## α-cristobalite SiO2(101) with 4.9 single silanols per nm², etch step (*O)2SiF2 + HCl(g) → (*O)SiClF2 + *OH (HCl breaking the Si-O back bond; once the site has reacted with 1 HF), 1.63 nm² cell
transition-state theory on rev-vdW-DF2//r2SCAN+rVV10 results
remark: r2SCAN+rVV10 missed its lab check on barriers
log10 of the rate of passing over the activation barrier in s⁻¹ per available site, gas reactant at 1 Torr, 25 °C: -16.8
log10 of the rate of passing over the activation barrier in s⁻¹ per available site, gas reactant at 1 Torr, 250 °C: -8.7
log10 of the rate of passing over the activation barrier in s⁻¹ per available site, gas reactant at 1 Torr, 600 °C: -4.3
log10 of the rate constant (s⁻¹) from the adsorbed state at 25 °C: -14.3
log10 of the rate constant (s⁻¹) from the adsorbed state at 250 °C: -3.1
log10 of the rate constant (s⁻¹) from the adsorbed state at 600 °C: 2.9

## tetragonal P42/nmc phase of ZrO<sub>2</sub> with 3.12% of the O sublattice left vacant without charge compensation, no external stress, supercell composition Zr<sub>32</sub>O<sub>62</sub>
r2SCAN+rVV10 results
cell volume normalized per cation site: 33.44 Å³

## reaction Al(N(CH3)2)3* → Al(N(CH3)2)2* + N(CH3)2* on Al-terminated Al3Ti(110)
rev-vdW-DF2 results
remark: this method missed its lab check; the saddle has no imaginary mode on a rigid slab; the barrier may be too low, as DFT didn't follow the whole path
E<sub>TS</sub> − E<sub>IS</sub>, with the adsorbed reactant as initial state: 0.67 eV
apparent activation energy relative to the gas-phase reactant: -2.00 eV

## the gas-phase dissociative ionization e⁻ + WF5(SMe) → WF4(SMe)⁺ + F + 2 e⁻
r2SCAN-D4//ωB97X-D3(BJ) results
remark: not checked against measurements
thermochemical threshold at 0 K: 12.66 eV

## InGaZnO<sub>4</sub> in the amorphous phase, Zn atom (neighbours O at 1.98, 2.00, 2.03, 2.10 and 2.40 Å; nearest metal Ga at 2.88 Å; 4.21 Å from the defect) at an O vacancy holding two H (charge +1; as two H on metals; the missing O was bonded to 2 In, 1 Ga and 1 Zn; nearest metals In at 2.1 Å, Zn at 2.2 Å, Ga at 2.3 Å, In at 2.7 Å and Zn at 3.1 Å)
r2SCAN meta-GGA results
remark: a learned potential made the glass; the structure isn't a minimum in HSE06; this form is never the stable one in HSE06
integrated s spin density within the atom's PAW sphere: 0.003 electrons
p-orbital spin population in the atom's PAW sphere: 0.005 electrons
local d spin magnetization in the PAW sphere: 0.009 electrons

## Si3Ge (P-4m2) with As on 6.25% of the Ge sites (7.5×10²⁰ cm⁻³), ordered alloy, periodic array of neutral dopants, at the undoped r2SCAN lattice, no spin-orbit coupling
TASK on r2SCAN geometries results
remark: the same calculation in HSE06 missed its lab check
theoretical band-gap change ΔE<sub>g</sub> for jellium electron doping of the pure host to the same carrier concentration: -0.025 eV

## β-Si3N4(0001) with 6.0 NH2 and 6.0 NH per nm², Sn atom (bonded to 4 Cl, and to N of the surface) of intact adsorbed SnCl4, coverage 0.67 per nm²
r2SCAN ΔSCF on r2SCAN+rVV10 geometries results
remark: not checked against measurements; less sure, as electrons probably drifted into a level that the hole pulls down
Sn 3d5/2 core-level shift with respect to Sn bound to 4 Cl atoms in gaseous SnCl<sub>4</sub>: -3.17 eV
final-state contribution to the Sn 3d5/2 core-level shift relative to Sn bonded to 4 Cl in gas-phase SnCl<sub>4</sub>: -1.17 eV

## Al surface vacancy on Al/Sc-terminated L1_2-Al<sub>3</sub>Sc(111), ideal bulk termination
r2SCAN meta-GGA results
remark: this method missed its lab check on pure metals' adatoms
migration energy barrier: 1.30 eV
sum of formation and migration energies for diffusion, stoichiometric composition at 300 °C: 2.33 eV